First-principles data

Compound & Space group & Theory & Result \\
\hline
rhombohedral Al1 Ga4 N1 Sb4 & R3m & GGA-PBEsol & mean density of states in a window of roughly ±0.2 eV centred on E$_F$ 0.146 states/eV per atom \\
Sn5S2SeTe2 & C2/m & r²SCAN & lowest ω$_{opt}$(Γ) (< 0 if imaginary) -78.30 cm^-1 \\